formula; case; theory; remark; thermodynamic charge-state transition energy (0/-1) measured from the valence band top of 4H-SiC [eV]; E_CBM − ε(0/-1) in 4H-SiC [eV]; trap energy ET − EV for the 0/-1 transition, with respect to the a-SiO2 valence band [eV]; thermodynamic transition level (0/-1), energy below the conduction band minimum of amorphous SiO2 [eV]
O_i near SiO2 on polar-face 4H-SiC (model 3); 2.8 Å into a-SiO2 from interface 1 (Si-face 4H-SiC(0001)/SiO2), coordinated by 2 Si in charge state 0, by 2 Si in charge state -2; HSE06; "one site in one model; the defect moves or rebonds away from this site; this method missed its lab check"; 1.39; 1.75; 3.99; 3.48